Compound; System; Functional; Remark; Result
amorphous SiO2 with 4.1 OH per nm²; "reaction O-[C3H9Si]* + NiCp2 → O-Ni(C5H5)* + [C3H9Si]C5H5 (NiCp2 = bis(cyclopentadienyl)nickel) at a full inhibitor layer of (dimethylamino)trimethylsilane (bound by SiMe3(NMe2) + H* → SiC3H9* + C2H7N; 2.8 per nm²), less one molecule per cell,, 1.45 nm² cell, gas at 10 Pa"; transition-state theory on ωB97M-V//r²SCAN+rVV10; "not checked against measurements; a higher saddle may lie on the way; an unconfirmed saddle; includes a rearrangement of the surface; one patch of a glass that a learned potential made; the slab has a lower form; with estimated vibrations"; "log10 of the net rate per site in s⁻¹, ignoring competing reactions (150 °C) -32.3; log10 of the net rate per site in s⁻¹, ignoring competing reactions (250 °C) -26.2; log10 of the net rate per site in s⁻¹, ignoring competing reactions (350 °C) -22.1"
amorphous MoO3 with 4.1 OH per nm² (a model of molybdenum's native oxide); "reaction Hf(NMe2)4 → Hf(NMe2)3* + NMe2* (Hf(NMe2)4 = tetrakis(dimethylamido)hafnium) at a full inhibitor layer of pyridine (bound by pyridine → C5H4N* + H*; 2.0 per nm²), 1.46 nm² cell"; rev-vdW-DF2//r²SCAN+rVV10; "not checked against measurements; a structure isn't fully relaxed; a surface atom is drawn up, over an unknown barrier; one patch of a glass that a learned potential made"; reaction energy (from the separated reactants to the adsorbed products) -1.53 eV
a-Al2O3 with an OH site density of 7.2 sites/nm²; reaction SiH3Cl → SiH3* + Cl* (with one of the surface's OH pulled off it and onto the Si in the product's settled form, so that the unit has no bond to the surface), supercell area of 1.11 nm²; rev-vdW-DF2//r²SCAN+rVV10; "r2SCAN+rVV10 missed its lab check on barriers; a lower path may exist; includes a surface proton's move; one patch of a glass that a learned potential made; the slab has a lower form"; activation barrier (from the adsorbed state) 1.21 eV
clean W(110); "reaction [C6H5N]H* + LaCp3 → [C6H5N]La(C5H5)2* + CpH (LaCp3 = tris(cyclopentadienyl)lanthanum) at a full inhibitor layer of aniline (bound by aniline → C6H6N* + ½ H2; 2.7 per nm²), surface cell area 1.48 nm², p = 10 Pa"; transition-state theory on r²SCAN+rVV10; "not checked against measurements; with estimated vibrations"; "log10 of the prefactor of the reaction from the adsorbed state in s⁻¹ (250 °C) 13.1; log10 of the rate constant of the reaction from the adsorbed state in s⁻¹ (250 °C) -2.7"
a-HfO2 with an OH site density of 6.7 sites/nm²; "reaction O-H* + Y(MeCp)3 → O-Y(MeCp)2* + MeCpH (Y(MeCp)3 = tris(methylcyclopentadienyl)yttrium) at a full inhibitor layer of butanethiol (bound by BuSH + OH* → C4H9S* + H2O; 3.3 per nm²), less one molecule per cell,, supercell area of 1.19 nm²"; ωB97M-V//r²SCAN+rVV10; "not checked against measurements; one patch of a glass that a learned potential made"; reaction energy (from the separated reactants to the adsorbed products) -1.40 eV
clean Cu(110); "HfCl4 adsorbed on a full inhibitor layer of (dimethylamino)trimethylsilane (bound by SiMe3(NMe2) → SiC5H14N* + ½ H2; 1.9 per nm²), supercell area of 1.08 nm²"; transition-state theory on optB88-vdW//r²SCAN+rVV10; "not checked against measurements; with estimated vibrations"; "Arrhenius activation energy of molecular desorption (250 °C) 0.92 eV; log10 of the rate constant of molecular desorption in s⁻¹ (150 °C) 6.3; log10 of the rate constant of molecular desorption in s⁻¹ (250 °C) 8.4; log10 of the rate constant of molecular desorption in s⁻¹ (350 °C) 9.8"
amorphous Si3N4 with 4.3 F and 4.3 NH per nm²; reaction N-H* + Ru(dmbd)(CO)3 → N-Ru(CO)3(dmbd·H)* (Ru(dmbd)(CO)3 = tricarbonyl(2,3-dimethylbutadiene)ruthenium), 1.16 nm² cell, gas at 10 Pa; transition-state theory on r²SCAN+rVV10; "this method missed its lab check on sticking probabilities; its edge-sharing tetrahedra may be unusually reactive; one patch of a glass that a learned potential made; the slab has a lower form; with estimated vibrations"; "log10 of the prefactor of the reaction from the adsorbed state in s⁻¹ (250 °C) 11.7; log10 of the rate constant of the reaction from the adsorbed state in s⁻¹ (250 °C) -5.3"
clean Mo(110); "reaction C3H9Si* → CH3* + C2H6Si* at a full inhibitor layer of (diethylamino)trimethylsilane (bound by SiMe3(NEt2) → C4H10N* + SiC3H9*; 1.3 per nm²), supercell area of 1.54 nm²"; rev-vdW-DF2//r²SCAN+rVV10; "r2SCAN+rVV10 missed its lab check on layers' densities and losses; the products may lie far above their lowest places"; reaction energy (to the adsorbed products) 0.04 eV
bare Ru(0001); "reaction Al(iBu)3 → Al(iBu)2* + iBu* (Al(iBu)3 = triisobutylaluminium) at a full inhibitor layer of (dimethylamino)trimethylsilane (bound by SiMe3(NMe2) → SiC5H14N* + ½ H2; 1.9 per nm²), less one molecule per cell,, 1.57 nm² cell"; optB88-vdW//r²SCAN+rVV10; "not checked against measurements; from a constrained structure, not a true saddle"; transition-state energy (relative to the separated reactants) -2.29 eV
disordered RuO2 layer on Ru(0001), with 3.8 OH per nm² (a model of ruthenium's native oxide); reaction O-H* + Hf(NEtMe)4 → O-Hf(NEtMe)3* + HNEtMe (Hf(NEtMe)4 = tetrakis(ethylmethylamido)hafnium), supercell area of 1.57 nm²; rev-vdW-DF2//r²SCAN+rVV10; "r2SCAN+rVV10 missed its lab check on barriers; a lower path may exist; a structure isn't fully relaxed; its electronic state is in doubt; one patch of a glass that a learned potential made"; transition-state energy (relative to the separated reactants) -2.18 eV
bare TiN(100); "Mo(CO)6 adsorbed on a full inhibitor layer of trimethoxy(propyl)silane (bound by Si(nPr)(OMe)3 → SiC5H13O2* + CH3O*; 1.7 per nm²), less one molecule per cell,, 1.78 nm² cell"; r²SCAN+rVV10; the adsorbed precursor has a lower state, perhaps behind a barrier; "shortest distance from the molecule's O to the surface's Ti 2.29 Å; height of the precursor's Mo above the undisturbed layer's top heavy atom 0.1 Å; net Bader charge of the adsorbed molecule -0.59 e"
H-terminated Ge(100)-(2×1), one H per surface dimer atom; reaction PH2(tBu) → PH2* + tBu* (PH2(tBu) = (tert-butyl)phosphine), supercell area of 1.28 nm²; rev-vdW-DF2//r²SCAN+rVV10; "r2SCAN+rVV10 missed its lab check on barriers; a higher saddle may lie on the way; a lower path may exist"; "activation barrier (from the adsorbed state) 3.12 eV; transition-state energy (relative to the separated reactants) 2.80 eV"
w-CoO(0001) with a bridging OH density of 5.7 × 10¹⁴ cm⁻² (Co native oxide model); "reaction C2H5O* + H2O → EtOH + OH* at a full inhibitor layer of ethanol (bound by EtOH + OH* → C2H5O* + H2O; 5.7 per nm²), supercell area of 1.40 nm²"; optB88-vdW//r²SCAN+rVV10; "r2SCAN+rVV10 missed its lab check on layers' densities and losses; the reference surface relaxed to a lower form; this method nearly closes the oxide's gap"; "transition-state energy (relative to the separated reactants) -0.19 eV; reaction energy (from the separated reactants to the adsorbed products) -0.40 eV; reaction energy (from the separated reactants to the separated products) 0.31 eV; desorption energy of the gaseous product 0.71 eV"
clean Ir(111); reaction Ru(EtCp)2 → Ru(EtCp)* + EtCp* (Ru(EtCp)2 = bis(ethylcyclopentadienyl)ruthenium), surface cell area 1.02 nm², p = 10 Pa; transition-state theory on r²SCAN+rVV10; "this method missed its lab check on sticking probabilities; a higher saddle may lie on the way; crowded by its periodic images; the adsorbed molecule has a nearly broken bond"; "Arrhenius activation energy of the reaction from the adsorbed state (250 °C) 0.57 eV; log10 of the prefactor of the reaction from the adsorbed state in s⁻¹ (250 °C) 13.9; log10 of the rate constant of the reaction from the adsorbed state in s⁻¹ (250 °C) 8.4"
Si(100)-(2×1), with one H on each dimer atom; MoO2Cl2 adsorbed, 1.18 nm² cell, gas at 10 Pa; transition-state theory on HSE06-D3(BJ)//r²SCAN+rVV10; "not checked against measurements; a lower, reacted state exists"; log10 of the equilibrium fractional coverage by the intact molecule, ignoring reactions (250 °C) -7.2
θ-TaN(0001) surface with NH at full coverage in place of the next N layer; reaction N-H* + MoF6 → N-MoF5* + HF, surface cell area 0.89 nm², p = 10 Pa; transition-state theory on r²SCAN+rVV10; "this method missed its lab check on sticking probabilities; includes a rearrangement of the surface; its electronic state is in doubt"; "log10 of the net rate per site in s⁻¹, ignoring competing reactions (150 °C) -6.4; log10 of the net rate per site in s⁻¹, ignoring competing reactions (250 °C) -3.0; log10 of the net rate per site in s⁻¹, ignoring competing reactions (350 °C) -0.7; log10 of the net rate per site in s⁻¹, ignoring competing reactions (450 °C) 0.7"
bare Mo(110) versus hydroxylated wurtzite ZnO(0001), with 5.6 bridging OH per nm²; initial uptake of Mo(CO)6 with no inhibitor, precursor partial pressure 10 Pa; transition-state theory on optB88-vdW//r²SCAN+rVV10 (no better than guessing on published processes); "r2SCAN+rVV10 missed its lab check on sticking probabilities; first steps on ideal surfaces, not a film's selectivity; the limits are for a further step that takes 1 s or no time; this approach missed its lab check on selectivity; uptake on Mo(110) may be too high"; "lower limit of log10 of the uptake rate on Mo(110) over that on ZnO (150 °C) 2.5; lower limit of log10 of the uptake rate on Mo(110) over that on ZnO (250 °C) 3.0; lower limit of log10 of the uptake rate on Mo(110) over that on ZnO (350 °C) 3.3; upper limit of log10 of the uptake rate on Mo(110) over that on ZnO (150 °C) 5.0; upper limit of log10 of the uptake rate on Mo(110) over that on ZnO (250 °C) 7.6; upper limit of log10 of the uptake rate on Mo(110) over that on ZnO (350 °C) 7.0"
Si0.5Ge0.5(100)-(2×1) slab with one H adsorbed on each atom of the surface dimers; reaction Si-H* + Ru(dmbd)(CO)3 → Si-Ru(CO)3(dmbd·H)* (Ru(dmbd)(CO)3 = tricarbonyl(2,3-dimethylbutadiene)ruthenium), supercell area of 1.22 nm²; r²SCAN+rVV10; "this method missed its lab check on barriers; one random arrangement of the alloy; the saddle may be that of another motion"; "activation barrier (from the adsorbed state) 1.42 eV; transition-state energy (relative to the separated reactants) 0.85 eV"
amorphous WO3 with 4.1 OH per nm² (a model of tungsten's native oxide); "reaction Mo(cht)(CO)3 → C10H7MoO3* + H* (by C-H scission; Mo(cht)(CO)3 = tricarbonyl(cycloheptatriene)molybdenum), 1.46 nm² cell"; HSE06-D3(BJ)//r²SCAN+rVV10; "not checked against measurements; one patch of a glass that a learned potential made"; reaction energy (from the separated reactants to the adsorbed products) 0.19 eV
bare C54-TiSi2(001); "reaction Mo(PhEt)2 → C16H19Mo* + H* (by C-H scission; Mo(PhEt)2 = bis(ethylbenzene)molybdenum), 1.57 nm² cell, gas at 10 Pa"; transition-state theory on rev-vdW-DF2//r²SCAN+rVV10; "this method missed its lab check on sticking probabilities; a higher saddle may lie on the way; crowded by its periodic images; the slab has a lower form"; log10 of the reverse rate constant in s⁻¹ (250 °C) 7.6